{"formula": "ordered CsCl0.5Br0.5", "sg": "C2/m", "case": "biaxially strained by +0.8% in the (001) plane", "xc": "PBE", "lattice constant a [Å]": 17.09, "lattice constant b [Å]": 5.153, "lattice constant c [Å]": 8.806, "density [g/cm³]": 3.312, "mean distance to the nearest neighbour [Å]": 3.595, "shortest distance from Br to its first shell of neighbours [Å]": 3.632}